DFT results

Bi4GeTe7 (P-3m1)
functional: r2SCAN+rVV10
electron effective mass m*: 0.30 m₀
expt.: electron mass = 0.27 m_e (conductivity mass, strongly degenerate n-type, reflectivity)

Ag₃PoF₇ (Cm)
functional: r²SCAN
electron effective mass m*: 1.80 m₀

Be₂AgTlF₆ (C2/c)
functional: r²SCAN
electron effective mass m*: 1.00 m₀

RuCoAgF₆ (P3̄1c)
functional: r2SCAN+U
electron effective mass m*: 17.00 m₀